{"compound": "triclinic ReSTe", "space_group": "P-1", "system": "2D sheet, 2 monolayers", "method": "DFT-LDA", "E_vac − E_VBM [eV]": 5.2}
{"compound": "monoclinic Al2Ga3InP6", "space_group": "C2", "system": "(100) surface plane, 17.6 Å thick layer", "method": "WC", "E_vac − E_VBM [eV]": 5.4}
{"compound": "YLuO3", "space_group": "R-3", "system": "(0001) surface, 9.9 Å film", "method": "HSE06 hybrid DFT", "E_vac − E_VBM [eV]": 4.4}
{"compound": "tetragonal AgAlCd2S4", "space_group": "I-42m", "system": "(100) surface plane, 8.6 Å thick layer", "method": "HSE06 hybrid DFT", "E_vac − E_VBM [eV]": 6.9}